Computed values

| crystal | system | method | length of the breaking Al-N bond in the transition state [Å] | imaginary frequency of the transition state (magnitude, rigid slab) [cm⁻¹] | ZPE correction to the forward barrier [eV] |
|---|---|---|---|---|---|
| reaction Al(N(CH3)2)2(iPr-amd)* → Al(N(CH3)2)(iPr-amd)* + N(CH3)2* on Al-terminated NiAl(100) | iPr-amd: N,N'-diisopropylacetamidinate | rev-vdW-DF2 | 2.75 | 51 | 0.00 |